{"compound": "Zr3Zn3N", "space_group": "No. 227", "method": "DFT-r2SCAN", "density of states at the Fermi level [per eV per atom]": 0.54}